Simulation summary

Q: What does r2SCAN give for Ca5MgS6 [C2/m]?
A: The constant-volume specific heat capacity at 298 K is 0.659 J/g·K.

Q: What does r2SCAN give for HfOS [P213]?
A: The constant-volume specific heat capacity at 298 K is 0.273 J/g·K.

Task: estimate the r2SCAN result for Sr2LaIrO6 [R-3].
Answer: average phonon frequency of the Sr atoms 117 1/cm, average phonon frequency of the La atoms 144 1/cm, average phonon frequency of the Ir atoms 196 1/cm and average phonon frequency of the O atoms 362 1/cm

Task: estimate the PBEsol + SOC result for TiP-type AsHf.
Answer: resistivity temperature coefficient α at room temperature 0.36 % per K, ρ(77 K) 7.0 μΩ cm, resistivity of a 8 nm nanowire along the most favorable of the three axes at room temperature 63 μΩ cm, current-weighted average electron MFP ⟨ℓ⟩ at room temperature 9.7 nm, τ_Drude (300 K) 19 fs and electronic thermal conductivity from the Wiedemann–Franz law at room temperature 18 W/(m·K)

Q: What does r2SCAN give for Na2ZrSe3 [C2/m]?
A: The rms displacement of Se along the a axis at 298 K is 0.100 Å, the b-axis RMS displacement of Se at 298 K is 0.100 Å and the u_rms,∥c(Se, 298 K) is 0.100 Å.

Q: What does r2SCAN give for CoCuPtS₄ [Imma]?
A: The average phonon frequency of the Cu atoms is 133 1/cm, the average phonon frequency of the Co atoms is 257 1/cm, the average phonon frequency of the Pt atoms is 157 1/cm and the average phonon frequency of the S atoms is 313 1/cm.

Task: estimate the r2SCAN result for V4Zn5 [I4/mmm].
Answer: linear strain along a (%) per 1% increase in volume 0.30 and percent c-axis strain at 1% volumetric strain 0.41

Task: estimate the r2SCAN result for Cu₂O₁₀Se₂Tl [C2/m] (remark: has imaginary modes).
Answer: phonon ω_min (imaginary modes negative) -239 1/cm